We ran r²SCAN on a hexagonal Al3 B5 Ga1(0001) slab [No. 187] and found that its workfunction is 4.2 eV. We ran r²SCAN on a hexagonal Ag2 C2 Si1 Ti4(0001) slab [No. 194] and found that its workfunction is 3.6 eV.